{"compound": "reaction Ru(C2H5)Cp(CO)2* → Ru(C2H4)Cp(CO)2* + H* on Ru(0001) precovered with 3.1 C2H5 per nm²", "system": "1.59 nm² cell", "method": "r2SCAN+rVV10//rev-vdW-DF2", "remark": "the same calculation in rev-vdW-DF2 missed its lab check on clean surfaces' barriers; the barrier may be too high, as the path starts above the reactants' lowest state", "activation energy (E_a) relative to the adsorbed reactant state [eV]": 1.19, "energy of the activated complex relative to the reactant in the gas phase [eV]": -2.06, "transition-state destabilization relative to the clean surface, both energies referenced to the gas (positive = less stable) [eV]": 0.54}
{"compound": "free-standing wz-ZnO(11-20) (bulk space group P6_3mc, thickness of 10 cation layers)", "system": "with 1 NH3 taken up on each face per 29 Å² cell", "method": "r2SCAN on r2SCAN+rVV10 geometries", "remark": "not checked against measurements", "surface energy γ (mean of both faces, relative to the crystal and free NH3 at 0 K) [J/m^2]": 0.41, "energy relative to bulk wurtzite (P63mc) and isolated NH3 at 0 K [meV per cation]": 74.7, "binding energy per adsorbed NH3 relative to the pristine film (negative for favorable binding) [eV]": -1.369}
{"compound": "single Ir adatom at an W-substituted B-type step of Ir(111), with every second edge atom replaced by W", "method": "transition-state theory on RPBE with r2SCAN+rVV10's prefactor", "remark": "the same calculation in r2SCAN+rVV10 missed its lab check on barriers; the added element's arrangement is assumed", "jump rate per path parallel to the step at its foot, 25 °C [s⁻¹]": 1.3e-07, "jump rate per path parallel to the step at its foot, 100 °C [s⁻¹]": 0.00095, "jump rate per path parallel to the step at its foot, 250 °C [s⁻¹]": 24, "jump rate per path parallel to the step at its foot, 400 °C [s⁻¹]": 6500}
{"compound": "Re at the W Σ3 (112) symmetric tilt GB with [1-10] tilt axis (bcc)", "system": "one solute atom per 0.74 nm²", "method": "PBEsol", "remark": "only its sign in r2SCAN was checked against measurements", "solute-induced change in the work of separation per solute atom in the Rice-Wang model, lowest-energy site on either fracture surface (negative = embrittling) [eV]": -0.12}
{"compound": "elemental silicon", "system": "defect pair of a substitutional selenium impurity and a substitutional arsenic impurity, net spin 0 μB at charge +1 and 1 μB at charge 0", "method": "HISS", "remark": "such values missed their lab check", "E_em for electron capture at q = +1 (vertical, if radiative) [eV]": 0.09, "Franck-Condon photoionization energy for electron release from charge 0 [eV]": 0.16, "vertical emission energy for radiative hole capture at charge state 0 [eV]": 1.26, "optical ionization energy (vertical) for hole detrapping from charge +1 [eV]": 1.32}
{"compound": "vacuum-separated Hf0.5Zr0.5O2 (001) slab containing 6 cation planes and constructed from the non-centrosymmetric orthorhombic structure (space group Pca2_1)", "system": "polar axis c, Hf and Zr in alternate planes, with 1 HF taken up on each face per 26 Å² cell, faces named by its polarization as cut", "method": "r2SCAN+rVV10", "remark": "not checked against measurements", "energy of the uncleaved crystal above the bulk monoclinic phase (space group P21/c) [meV per cation]": 39.3}
{"compound": "gas-phase dissociative ionization e⁻ + nHexNH2 → CH3CH2CH2CH2CH2CHNH2 + H⁺ + 2 e⁻", "system": "parent molecule: hexylamine", "method": "ωB97M-V//ωB97X-D3(BJ)", "thermodynamic threshold energy at 0 K [eV]": 17.31}
{"compound": "isolated neutral Br–Ta atom pair", "system": "lowest electronic state found, classical scattering by the repulsive part of the potential, by centre-of-mass energy", "method": "scalar-relativistic LDA", "remark": "not checked against measurements", "MTCS at 100 eV [Å²]": 4.84, "MTCS at 300 eV [Å²]": 3.10, "MTCS at 1000 eV [Å²]": 1.74, "MTCS at 3000 eV [Å²]": 0.973}
{"compound": "interstitial H in a non-crystalline In-Ga-Zn mixed oxide (In:Ga:Zn = 2:2:1 by moles of metal)", "system": "168-atom sample no. 5", "method": "r2SCAN + transition-state theory", "remark": "a learned potential made the glass; not checked against measurements", "ratio of proton to deuteron diffusion coefficients at 100 °C": 6.2, "ratio of proton to deuteron diffusion coefficients at 200 °C": 3.4, "ratio of proton to deuteron diffusion coefficients at 300 °C": 2.4, "ratio of proton to deuteron diffusion coefficients at 400 °C": 2.0}
{"compound": "gallium zinc oxide (amorphous, 2 Ga per 1 Zn)", "system": "O atom (bonded to 2 Ga and 1 Zn at 1.84 to 1.94 Å), defect-free, quenched sample 1", "method": "HSE06 on r2SCAN geometries", "remark": "such values missed their lab check; a learned potential made the glass", "¹⁷O C_Q [MHz]": 5.58}
{"compound": "clean CoSi2(111) surface with Si–Co–Si trilayer termination", "system": "S atom (bonded to 2 H, and to Co of the surface) of intact adsorbed H2S, coverage 0.91 per nm²", "method": "r2SCAN ΔSCF on r2SCAN+rVV10 geometries", "remark": "its lab check passed, but had no case like this; at best metastable, as a reacted form is lower", "S 2p3/2 XPS peak position on a Fermi-referenced binding-energy scale calibrated with one measured line [eV]": 163.87}
{"compound": "the Al adatom on Al-terminated CsCl-type RhAl(210)", "system": "ideal cut, lowest-energy termination", "method": "r2SCAN", "remark": "this method missed its lab check on pure metals' adatoms; uses lower magnetic states in which it wasn't relaxed", "energy barrier to migration parallel to [001] [eV]": 0.23, "diffusion activation energy parallel to [001], including the defect formation energy, for the stoichiometric crystal at 300 °C [eV]": 1.61, "migration barrier across [001] [eV]": 1.15, "total activation energy of diffusion (E_form + E_mig), direction perpendicular to [001], stoichiometric crystal at 300 °C [eV]": 2.54}
{"compound": "zinc-blende SiGe", "system": "silicon-site vacancy, an ordered alloy, charge +1, spin 1/2, about C3v symmetry, nucleus: Si with 4 Ge at 2.40 to 2.41 Å, 6.11 Å from the atom with the most spin, mean of 3 alike", "method": "HSE06", "remark": "sensitive to the k-mesh; the isotropic part lacks core polarization", "²⁹Si isotropic hf coupling (A_xx + A_yy + A_zz)/3 [MHz]": -10.5, "b(²⁹Si) (A∥ = a + 2b) [MHz]": -2.24}
{"compound": "the reaction cyclo[C(CH3)(SiCl3)CHCHCHCH]* → (MeCp)* + SiCl3* on Si-terminated PtSi(011) (axes b < a < c)", "method": "r2SCAN+rVV10//rev-vdW-DF2", "remark": "the same calculation in rev-vdW-DF2 missed its lab check; further bonds break past the saddle", "activation energy (E_a) relative to the adsorbed reactant state [eV]": 2.31, "energy of the activated complex relative to the reactant in the gas phase [eV]": 0.10}
{"compound": "Zn0.67Mg0.33O in the flat-layer P6_3/mmc-type hexagonal structure (planarity imposed), cation sites 12.5% occupied by Ga and 6.25% vacant for charge neutrality", "system": "stress-free, one quasi-random Zn23Mg16Ga6O48 cell", "method": "r2SCAN+rVV10", "effective coordination number of Zn": 4.6, "average first-shell bond length of Zn [angstrom]": 2.032, "effective coordination number of Mg": 4.7, "average first-shell bond length of Mg [angstrom]": 2.018, "effective coordination number of Ga": 4.5, "average first-shell bond length of Ga [angstrom]": 1.913}
{"compound": "gaseous CH3C(CH3)NH", "system": "10 Pa in 100 Pa of N2", "method": "unimolecular rate theory on CCSD(T)//PBE0-D3(BJ)", "remark": "the same calculation in ωB97M-V missed its lab check on main-group rates; faster routes may be missing", "log10 of an upper bound on the total one-step unimolecular decomposition rate in s⁻¹ at 100 °C": -32.8, "log10 of an upper bound on the total one-step unimolecular decomposition rate in s⁻¹ at 200 °C": -21.9, "log10 of an upper bound on the total one-step unimolecular decomposition rate in s⁻¹ at 300 °C": -14.7, "log10 of an upper bound on the total one-step unimolecular decomposition rate in s⁻¹ at 400 °C": -9.8, "T at which k_uni,max = 0.01 s⁻¹ (upper bound, all one-step unimolecular decomposition channels) [°C]": 660}
{"compound": "a single Ni adatom on Ni(100)", "method": "transition-state theory on RPBE", "remark": "the same calculation in r2SCAN+rVV10 missed its lab check on barriers", "adatom hop rate per path along the easy diffusion direction at 25 °C [s⁻¹]": 4.7, "adatom hop rate per path along the easy diffusion direction at 100 °C [s⁻¹]": 1100, "adatom hop rate per path along the easy diffusion direction at 250 °C [s⁻¹]": 600000, "adatom hop rate per path along the easy diffusion direction at 400 °C [s⁻¹]": 1.9e+07}
{"compound": "Ni5Al3", "space_group": "#65", "system": "nickel self-interstitial, with the a axis shorter than b", "method": "RPBE + dilute-defect thermodynamics", "remark": "not checked against measurements; a host atom left its site as it relaxed; may not be converged with the cell's size", "effective energy of formation of the defect at low temperature, stoichiometric crystal [eV]": 3.40}
{"compound": "amorphous Ga2O3", "system": "O atom (bonded to 3 Ga; 3.06 Å from the defect) (the lower in shift of 2 such) at an O vacancy (charge 0; the missing O was bonded to 3 Ga; nearest metals Ga at 1.6 Å, Ga at 1.6 Å, Ga at 1.9 Å, Ga at 3.4 Å and Ga at 3.5 Å)", "method": "r2SCAN", "remark": "not checked against measurements; a learned potential made the glass; with the core hole its sign may differ", "O 1s XPS binding energy shift (initial-state approximation) referenced to the mean of all O sites in the defect-free film [eV]": 0.29, "ΔE_B(O 1s, initial state) with respect to the same site in the defect-free cell [eV]": 0.03}
{"compound": "amorphous oxide with a metal composition of In:Ga:Zn = 4:2:3", "system": "O atom (bonded to 3 In and 1 Ga; 2.73 Å from the defect) at an O vacancy holding one H (charge +1; as H on metal; the missing O was bonded to 2 In and 1 Ga; nearest metals Ga at 1.7 Å, In at 2.2 Å, In at 2.3 Å, Zn at 2.7 Å and Zn at 3.5 Å)", "method": "LAK on r2SCAN geometries", "remark": "such values missed their lab check; a learned potential made the glass", "¹⁷O C_Q [MHz]": -2.16}
{"compound": "Pd adatom on a free-standing 1H-NbS2 monolayer with a V_S2 column vacancy (top and bottom S of the same column missing)", "method": "RPBE on rev-vdW-DF2 geometries", "remark": "not checked against measurements", "penetration barrier through the sheet from the landing site [eV]": 1.59}
{"compound": "the aqueous cleavage of the Ge-Si bond of GeH2(SiH3)-SiH3 (a cluster model of SiGe) by H2F3⁻", "system": "3 further explicit waters, etchant at 1 mol/L, direct path with no adduct", "method": "PBE0-D3(BJ)/SMD//B3LYP-D4", "remark": "this method missed its lab check; the change with temperature is unreliable; ωB97M-V's barriers for Ge and SiGe are far above those from measured etch rates", "log10 k (Eyring, per bond, k in s⁻¹, 80 °C, 1 M etchant)": -14.1}
{"compound": "amorphous In-Ga oxide (In:Ga = 3:1)", "system": "H atom (neighbours In at 1.77 Å (which has 5 O), In at 2.18 Å (5 O); nearest O at 2.21 and 2.58 Å) at interstitial H (charge -1; as H on metal; nearest metals In at 1.8 Å, In at 2.2 Å, In at 2.5 Å, In at 3.0 Å and In at 3.1 Å)", "method": "HSE06 on r2SCAN geometries", "remark": "such values missed their lab check, which had only other elements; a learned potential made the glass; usually not the lowest form at this charge", "²H NMR quadrupolar coupling parameter C_Q [MHz]": 0.046, "asymmetry parameter of the nuclear quadrupole interaction": 0.30}
{"compound": "polar Pca2₁ phase of ZrO2 with 6.25 cat.% Lu and compensating vacancies on 1.56% of O sites", "system": "(111) film at 0% biaxial strain, one quasi-random Zr30Lu2O63 cell", "method": "r2SCAN+rVV10", "Born effective charge Z* of Lu (average) [e]": 3.87, "Born effective charge Z* of Zr (average) [e]": 5.34, "Born effective charge Z* of O (average) [e]": -2.67}